vanadium mononitride (P-6m2, hexagonal), added Os atom, having taken the site of one V, which it pushed off; r²SCAN; QTAIM atomic charge q(Os) 0.65 e; μ(Os) 0 μ_B; Ω<sub>rel</sub> 23.1 Å^3; closest Os-N contact 1.96 Å; closest Os-V contact 2.18 Å
hexagonal lanthanum(III) oxide, Al replacing La next to Al replacing La, charge +1, spin 1/2, about C1 symmetry, nucleus: Al with 4 O at 1.77 to 1.85 Å and 1 Al at 2.65 Å, part of the defect, 3.35 Å from the atom with the most spin; DD-PBE0 on HSE06 geometries; ²⁷Al quadrupolar coupling constant 11.6 MHz; net spin within the atom's Voronoi cell -0.003 electrons